| formula | symmetry | case | theory | remark | density of electronic states g(E) within roughly 0.2 eV on either side of the Fermi level [states/eV per atom] |
|---|---|---|---|---|---|
| EuHg(110) | Pm-3m, No. 221 | 13.4 Å thick | r2SCAN meta-GGA | doubtful | 1.007 |